Within r2SCAN+rVV10, a 6-atom Au cluster on bare wurtzite ZnO(10-10) (lowest form found, unreacted with the surface) (remark: this method missed its lab check; a larger cell may hold a lower, longer shape) is found to have a binding energy per atom against isolated adatoms (positive if bound) of 1.11 eV, an energy to detach one atom as an isolated adatom of 1.75 eV, an energy per atom relative to the bulk metal of 0.94 eV, a binding energy per atom against free atoms (positive if bound) of 2.87 eV, an energy to split into adsorbed clusters of 4 and 2 atoms of 0.77 eV and an energy to split into adsorbed clusters of 3 and 3 atoms of 2.09 eV.

the Cu_n cluster (n = 3) on Si0.5Ge0.5(100)-(2×1) precovered with one H per dimerized surface atom (lowest form found, unreacted with the surface) was studied in PBEsol (remark: the same calculation in r2SCAN+rVV10 missed its lab check; an atom lies within the surface; includes the cost of raising sunken adatoms to the surface; rests on an intact structure that is metastable against reacting with the surface; the flat form isn't level), where its binding energy per atom against isolated adatoms (positive if bound) equals 0.41 eV and its energy to detach one atom as an isolated adatom equals 0.67 eV.

Au4/Ru(0001) (lowest form found, unreacted with the surface) was studied in RPBE (remark: the same calculation in r2SCAN+rVV10 missed its lab check; a larger cell may hold a lower, longer shape), where its binding energy per atom against isolated adatoms (positive if bound) equals 0.00 eV, its energy to detach one atom as an isolated adatom equals -0.05 eV, its energy per atom relative to the bulk metal equals -0.29 eV, its binding energy per atom against free atoms (positive if bound) equals 2.75 eV and its energy to split into adsorbed clusters of 2 and 2 atoms equals 0.03 eV.

Within r2SCAN+rVV10, Mo_5 on α-Al2O3(0001) with 15.3 μ-OH per nm² (hydroxylated surface) (lowest form found, unreacted with the surface) (remark: this method missed its lab check; rests on an intact structure that is metastable against reacting with the surface) is found to have a binding energy per atom against isolated adatoms (positive if bound) of 2.30 eV, an energy to detach one atom as an isolated adatom of 3.70 eV, an energy per atom relative to the bulk metal of 3.14 eV, a binding energy per atom against free atoms (positive if bound) of 2.85 eV and an energy to split into adsorbed clusters of 3 and 2 atoms of 3.92 eV.

Within RPBE, Nb3/Cu(111) (lowest form found, unreacted with the surface) (remark: the same calculation in r2SCAN+rVV10 missed its lab check) is found to have a binding energy per atom against isolated adatoms (positive if bound) of 1.68 eV, an energy to detach one atom as an isolated adatom of 2.37 eV, an energy per atom relative to the bulk metal of 1.75 eV and a binding energy per atom against free atoms (positive if bound) of 4.64 eV.

Within PBEsol, a 2-atom iridium nucleus on clean TiN(111) (Ti-terminated) (lowest form found, unreacted with the surface) (remark: the same calculation in r2SCAN+rVV10 missed its lab check; includes a change of the slab's own moment; the program warned about an electronic state; the slab's magnetism may be an artefact) is found to have a binding energy per atom against isolated adatoms (positive if bound) of -0.03 eV and an energy to detach one atom as an isolated adatom of -0.05 eV.

Bi_6 on H-terminated Si(100)-(2×1), one H per dimer atom (lowest form found, unreacted with the surface) was studied in rev-vdW-DF2 (remark: the same calculation in r2SCAN+rVV10 missed its lab check; rests on an intact structure that is metastable against reacting with the surface), where its binding energy per atom against isolated adatoms (positive if bound) equals 2.06 eV, its energy to detach one atom as an isolated adatom equals 2.66 eV and its energy to split into adsorbed clusters of 3 and 3 atoms equals 2.76 eV.

In2/W(110) (lowest form found, unreacted with the surface) was studied in PBEsol (remark: the same calculation in r2SCAN+rVV10 missed its lab check), where its binding energy per atom against isolated adatoms (positive if bound) equals 0.12 eV, its energy to detach one atom as an isolated adatom equals 0.24 eV and its binding energy per atom against free atoms (positive if bound) equals 3.43 eV.

Within rev-vdW-DF2, a 4-atom Ta cluster on bare GaN(10-10) (lowest form found, unreacted with the surface) (remark: the same calculation in r2SCAN+rVV10 missed its lab check; rests on an intact structure that is metastable against reacting with the surface; the flat form isn't level) is found to have a binding energy per atom against isolated adatoms (positive if bound) of 0.26 eV, an energy to detach one atom as an isolated adatom of 1.09 eV, an energy per atom relative to the bulk metal of 1.72 eV, a binding energy per atom against free atoms (positive if bound) of 6.54 eV and an energy to split into adsorbed clusters of 2 and 2 atoms of 2.53 eV.

a 4-atom Mo cluster on monolayer h-BN (lowest form found, unreacted with the surface) was studied in PBEsol (remark: the same calculation in r2SCAN+rVV10 missed its lab check), where its binding energy per atom against isolated adatoms (positive if bound) equals 3.35 eV, its energy to detach one atom as an isolated adatom equals 4.74 eV, its energy per atom relative to the bulk metal equals 3.62 eV, its binding energy per atom against free atoms (positive if bound) equals 3.50 eV and its energy to split into adsorbed clusters of 2 and 2 atoms equals 4.08 eV.

Within r2SCAN+rVV10, Ni2/Al(111) (lowest form found, unreacted with the surface) (remark: this method missed its lab check) is found to have a binding energy per atom against isolated adatoms (positive if bound) of 0.23 eV, an energy to detach one atom as an isolated adatom of 0.46 eV, an energy per atom relative to the bulk metal of 0.76 eV and a binding energy per atom against free atoms (positive if bound) of 4.09 eV.

Within r2SCAN+rVV10, Ru_5 on clean β-Mo2N(001) (lowest form found, unreacted with the surface) (remark: this method missed its lab check; rests on an intact structure that is metastable against reacting with the surface; the slab's magnetism may be an artefact) is found to have a binding energy per atom against isolated adatoms (positive if bound) of 0.37 eV, an energy to detach one atom as an isolated adatom of 0.68 eV and an energy to split into adsorbed clusters of 3 and 2 atoms of 1.54 eV.

Within r2SCAN+rVV10, Ru_5 on clean monoclinic HfO2(-111) (lowest form found, unreacted with the surface) (remark: this method missed its lab check; rests on an intact structure that is metastable against reacting with the surface) is found to have a binding energy per atom against isolated adatoms (positive if bound) of 1.74 eV and an energy to detach one atom as an isolated adatom of 2.66 eV.

Within PBEsol, a 3-atom Ni cluster on α-cristobalite SiO2(101) with 4.9 single silanols per nm² (lowest form found, unreacted with the surface) (remark: the same calculation in r2SCAN+rVV10 missed its lab check; rests on an intact structure that is metastable against reacting with the surface; the flat form isn't level) is found to have a binding energy per atom against isolated adatoms (positive if bound) of 0.69 eV, an energy per atom relative to the bulk metal of 2.75 eV and a binding energy per atom against free atoms (positive if bound) of 2.71 eV.

Ir2/MoS2 monolayer, freestanding, with 1 in 16 top S atoms vacant (lowest form found, unreacted with the surface) was studied in r2SCAN+rVV10 (remark: this method missed its lab check; each separated part has a vacancy of its own), where its binding energy per atom against isolated adatoms (positive if bound) equals -0.41 eV and its energy to detach one atom as an isolated adatom equals -0.83 eV.

Within PBEsol, zinc cluster (n = 5) on a bare AlN(10-10) substrate (lowest form found, unreacted with the surface) (remark: the same calculation in r2SCAN+rVV10 missed its lab check) is found to have a binding energy per atom against isolated adatoms (positive if bound) of 0.25 eV, an energy to detach one atom as an isolated adatom of 0.83 eV, an energy per atom relative to the bulk metal of 0.36 eV, a binding energy per atom against free atoms (positive if bound) of 1.22 eV and an energy to split into adsorbed clusters of 3 and 2 atoms of 1.09 eV.

Bi_6 cluster on the clean distorted cubic TaN(100) surface (lowest form found, unreacted with the surface) was studied in PBEsol (remark: the same calculation in r2SCAN+rVV10 missed its lab check; a larger cell may hold a lower, longer shape; a soft, vacancy-free slab, unlike the real crystal), where its binding energy per atom against isolated adatoms (positive if bound) equals 0.33 eV, its energy to detach one atom as an isolated adatom equals 0.47 eV, its binding energy per atom against free atoms (positive if bound) equals 3.30 eV, its energy to split into adsorbed clusters of 4 and 2 atoms equals 0.11 eV and its energy to split into adsorbed clusters of 3 and 3 atoms equals -0.02 eV.

Within rev-vdW-DF2, an adsorbed tantalum cluster of 6 atoms on graphene (lowest form found, unreacted with the surface) (remark: the same calculation in r2SCAN+rVV10 missed its lab check) is found to have a binding energy per atom against isolated adatoms (positive if bound) of 3.78 eV, an energy to detach one atom as an isolated adatom of 4.62 eV, an energy per atom relative to the bulk metal of 2.82 eV, a binding energy per atom against free atoms (positive if bound) of 5.44 eV, an energy to split into adsorbed clusters of 4 and 2 atoms of 6.11 eV and an energy to split into adsorbed clusters of 3 and 3 atoms of 5.54 eV.

a 3-atom Au cluster on bare NiSi(010), in the setting Pnma, whose b is the shortest axis (lowest form found, including any reaction with the surface) was studied in r2SCAN+rVV10 (remark: this method missed its lab check; may include a change of the surface itself; it reacts with the surface, and a lower structure may well be missing; the thin slab distorts; the surface is metastable, as it has a lower form), where its binding energy per atom against isolated adatoms (positive if bound) equals 0.01 eV, its energy per atom relative to the bulk metal equals -0.27 eV and its binding energy per atom against free atoms (positive if bound) equals 4.09 eV.

tantalum cluster (n = 3) on a bare MgO(100) substrate (lowest form found, unreacted with the surface) was studied in rev-vdW-DF2 (remark: the same calculation in r2SCAN+rVV10 missed its lab check), where its binding energy per atom against isolated adatoms (positive if bound) equals 2.55 eV, its energy to detach one atom as an isolated adatom equals 3.52 eV, its energy per atom relative to the bulk metal equals 3.80 eV and its binding energy per atom against free atoms (positive if bound) equals 4.45 eV.

molybdenum cluster (n = 6) on a bare ZrN(100) substrate (lowest form found, unreacted with the surface) was studied in r2SCAN+rVV10 (remark: this method missed its lab check; the program warned about an electronic state), where its binding energy per atom against isolated adatoms (positive if bound) equals 1.52 eV, its energy to detach one atom as an isolated adatom equals 1.75 eV, its energy per atom relative to the bulk metal equals 1.78 eV, its binding energy per atom against free atoms (positive if bound) equals 4.21 eV, its energy to split into adsorbed clusters of 4 and 2 atoms equals 1.66 eV and its energy to split into adsorbed clusters of 3 and 3 atoms equals 3.08 eV.

a 1T-PtSe2-monolayer-supported W3 cluster (lowest form found, unreacted with the surface) was studied in r2SCAN+rVV10 (remark: this method missed its lab check; includes a reaction with the surface; rests on an intact structure that is metastable against reacting with the surface; the flat form isn't level), where its binding energy per atom against isolated adatoms (positive if bound) equals -2.27 eV and its energy to detach one atom as an isolated adatom equals -0.53 eV.

Within r2SCAN+rVV10, a 6-atom Al cluster on Mo(110) (lowest form found, unreacted with the surface) (remark: this method missed its lab check) is found to have a binding energy per atom against isolated adatoms (positive if bound) of 0.34 eV, an energy to detach one atom as an isolated adatom of 0.44 eV, an energy per atom relative to the bulk metal of -0.81 eV, a binding energy per atom against free atoms (positive if bound) of 4.55 eV, an energy to split into adsorbed clusters of 4 and 2 atoms of 0.41 eV and an energy to split into adsorbed clusters of 3 and 3 atoms of 0.59 eV.

Within r2SCAN+rVV10, molybdenum cluster (n = 3) on a bare TiC(100) substrate (lowest form found, unreacted with the surface) (remark: this method missed its lab check; rests on an intact structure that is metastable against reacting with the surface) is found to have a binding energy per atom against isolated adatoms (positive if bound) of 0.68 eV, an energy to detach one atom as an isolated adatom of 1.30 eV, an energy per atom relative to the bulk metal of 2.00 eV and a binding energy per atom against free atoms (positive if bound) of 3.99 eV.